First-principles data

Compound & Space group & Case & Theory & Remark & Result \\
\hline
Au2Al2Se3Te & C2 & at 2 GPa & HSE06 & - & calculated minimum vertical band gap 2.096 eV \\
HfSnPtSe₆ & R3 & - & LDA & doubtful: it includes the strain energy of another functional's geometry & E_f -0.61 eV/atom \\
ordered Hf₀.₂₅Zr₀.₇₅B & Cm & - & PBEsol & - & density of states within about 0.2 eV of the Fermi energy 0.709 states/eV per atom \\
BaPt₃ & R-3m & ε_[11-20] = -3%, uniaxial & MACE-MPA-0 (machine-learned potential) & - & frequency of the lowest Γ-point optical mode (negative values denote imaginary frequencies) 33.94 cm⁻¹ \\
InBiO2 & P63/mmc & -1.2% biaxial strain in the (11-20) plane & r²SCAN & - & unit-cell edge length a 3.334 Å; c lattice constant 13.65 Å; density 8.880 g cm⁻³; average nearest-neighbor distance 2.231 Å; min. In–1NN distance 2.189 Å; first-shell In bond distance (max.) 2.216 Å \\
ordered Si₀.₅Sn₀.₅ & P6₃mc & - & GW (G₀W₀@r2SCAN) & - & calculated band gap 1.01 eV \\
MgMoS₄ & P2/c & - & TM & - & E_f -0.66 eV/atom \\
Sn₂AlNbO₆ & Pmm2 & - & r²SCAN & - & cell volume per atom 12.8 A^3/atom \\
NbPt & Pmma & strained +3.6% in shear between [010] and [001] & PET-OMat-S (machine-learned potential) & - & E_strain 5.037 meV per atom; shear stress τ 2.381 GPa \\
HfMoZrCN₂ & Cmcm & - & LDA & doubtful: it includes the strain energy of another functional's geometry & ΔH_mix relative to Hf₂ZrCN₂ (I4/mmm) and Mo₂ZrCN₂ (I4/mmm) -3.618 meV per atom \\
ScPd₂Ga₂ & P-3m1 & - & PBEsol & without LO-TO splitting & highest optical phonon frequency at Γ 245 cm⁻¹ \\
LaNi₄Al & Cmmm & - & LAK & - & density of states within about 0.2 eV of the Fermi energy 0.460 states/eV per atom \\
HfAuPtZn & F-43m & - & SOGGA11 & - & density of states within about 0.2 eV of the Fermi energy 0.461 states/eV per atom; ⟨vF⟩ 7.314 10⁵ m/s; orientationally averaged unscreened plasma frequency 6.279 eV; orientationally averaged ρλ figure of merit 9.699 10⁻¹⁶ Ω m² \\
TiIr7 & Fm-3m & -1% biaxial strain in the (001) plane & GFN1-xTB (tight binding) & without LO-TO splitting & highest optical phonon frequency at Γ 184 cm⁻¹ \\
Al₄PNSb₂ & P-4m2 & - & HSE06 & doubtful & calculated band gap 0.22 eV \\
KAuTe & F-43m & - & LDA & without LO-TO splitting & highest optical phonon frequency at Γ 179 cm⁻¹ \\
Ta₃Tl & P4/mmm & - & GAM & - & cell volume per atom 19.3 A^3/atom \\
GaAl₅P₅As & Cm & under biaxial strain of -2% in the (001) plane & r²SCAN & - & unit-cell edge length a 16.62 Å; lattice parameter b 3.819 Å; c lattice constant 7.883 Å; density 2.961 g cm⁻³; average nearest-neighbor distance 2.351 Å; min. As–1NN distance 2.395 Å \\
B₃Sb₂P & Cmc2₁ & - & r2SCAN-L & - & cell volume per atom 15.7 A^3/atom \\
Gd₃HfO & P-4m2 & - & PBEsol & - & calculated band gap 0.00 eV \\
Zr2S & P63/mmc & - & LDA & without LO-TO splitting & highest optical phonon frequency at Γ 335 cm⁻¹ \\
ScHOSe & P2₁/m & - & PBEsol & - & conduction-band effective mass 1.16 m0 \\
Sc₄PtAg₃ & P4/mmm & - & r²SCAN & - & density of states within about 0.2 eV of the Fermi energy 0.711 states/eV per atom \\
Au₉CdIn₂ & P-3m1 & - & PBEsol & - & cell volume per atom 17.8 A^3/atom \\
K₂AuLiS₂ & C2/m & - & WC & - & conduction-band effective mass 0.53 m0 \\
VPtS2Se2 & P3m1 & - & rVV10 & - & bulk modulus B 45 GPa \\
Pd₃InCu₂ & P-3m1 & - & r²SCAN & - & cell volume per atom 15.1 A^3/atom \\
Ga₄SiO₈ & C2/m & - & HISS & - & calculated minimum vertical band gap 5.799 eV \\
RbRhO2 & R-3m & - & HSE06 & - & calculated band gap 3.16 eV \\
Ba4Sc4As3P & I4mm & - & r²SCAN & - & density 4.067 g cm⁻³; average nearest-neighbor distance 2.947 Å; unit-cell edge length a 6.123 Å; c lattice constant 21.45 Å; average distance from As to its 4 nearest neighbors 2.775 Å; average distance from P to its 4 nearest neighbors 2.680 Å \\
La2AsSe & P4/mmm & - & r2SCAN+D3(BJ) & - & cell volume per atom 28.6 A^3/atom \\
SiC (silicon carbide) & Cmmm & under biaxial strain of -0.8% in the (001) plane & PET-OMat-S+D3(BJ) (machine-learned potential) & - & E_strain 1.555 meV per atom; mean in-plane normal stress in the tension-positive convention -2.226 GPa \\